DFT results

At the r2SCAN+rVV10 level, WNb2SeS5 in #8 shows a V_zz(Nb) of -5.95 ×10²¹ V/m², an electric field gradient asymmetry η at the niobium nucleus of 0.20, an unsigned quadrupole coupling constant (QCC) of Nb of 46.0 MHz, a highest NQR transition frequency for Nb of 7.65 MHz, a V_zz(W) of -18.8 ×10²¹ V/m² and an electric field gradient asymmetry η at the tungsten nucleus of 0.11. At the r2SCAN+rVV10 level, C10H7BrClNO in #2 shows a V_zz(O) of 13.2 ×10²¹ V/m², an electric field gradient asymmetry η at the oxygen nucleus of 0.13, an unsigned quadrupole coupling constant (QCC) of O of 8.15 MHz, a highest NQR transition frequency for O of 2.44 MHz, a V_zz(N) of -8.28 ×10²¹ V/m² and an electric field gradient asymmetry η at the nitrogen nucleus of 0.01.